First-principles data

According to r²SCAN, Ti2CuAs3 in P-4m2 has a resistivity–mean free path product along the worst axis of 25.2 ×10⁻¹⁶ Ω m².

At the r²SCAN level, La2AgAu4Zn3 intermetallic in P-4m2, No. 115 shows a resistivity–mean free path product along the worst axis of 19.7 ×10⁻¹⁶ Ω m².

According to r²SCAN, ZrRhPdAu in Pmmm has a resistivity–mean free path product along the worst axis of 50.8 ×10⁻¹⁶ Ω m².

According to r²SCAN, CaCuAl4 in Cmcm has a resistivity–mean free path product along the worst axis of 28.5 ×10⁻¹⁶ Ω m².

According to r2SCAN+rVV10, La4IrTe3 in Cmmm has a resistivity–mean free path product along the worst axis of 37.0 ×10⁻¹⁶ Ω m².

According to r²SCAN, Pd5Au4Zn intermetallic in P4/mmm, No. 123 has a resistivity–mean free path product along the worst axis of 16.3 ×10⁻¹⁶ Ω m².

At the r²SCAN level, BaNb2As2 (barium niobium arsenide) in I4/mmm, No. 139 shows a resistivity–mean free path product along the worst axis of 47.0 ×10⁻¹⁶ Ω m².

According to r²SCAN, Y3Ni2 intermetallic in Cmmm, No. 65 has a resistivity–mean free path product along the worst axis of 25.8 ×10⁻¹⁶ Ω m² and a current spin polarization of -22 %.